Computed values

With r2SCAN, we obtain for the Ru6CaP4 (0001) surface in P-6m2 (remark: on the CaRu3P side of (0001), with the saddle 0.34 eV below the gas) an activation barrier Ea for dissociative adsorption of N2(g) calculated with the r2SCAN functional of 0.00 eV. With r2SCAN, we obtain for ordered Ga0.5Al0.5N in Pmc21 a formation energy of -1.14 eV atom⁻¹. With r2SCAN, we obtain for CdCu2GeTe2Se2 in C2 a B0 of 57 GPa. With r2SCAN+rVV10, we obtain for Sc3Se2S in Immm a calculated band-gap energy of 0.00 eV. Calculations on the Al3Ta2 (1 1 1) surface in C2/m with r2SCAN yield an E_vac − EF of 4.56 eV. Calculations on the La9As5O5 (0 0 1) surface in P4/n with r2SCAN yield a r2SCAN molecular adsorption energy of H2 of -0.07 eV. Calculations on InSb in P4/nmm with r2SCAN+rVV10 yield an exfoliation energy of 30.4 meV/Å² and an exfoliation energy E_exf (dispersion term omitted) of 14.39 meV/Å². With r2SCAN+rVV10, we obtain for HfZnN2 in P3m1 a net magnetization of 0.00 μB/atom.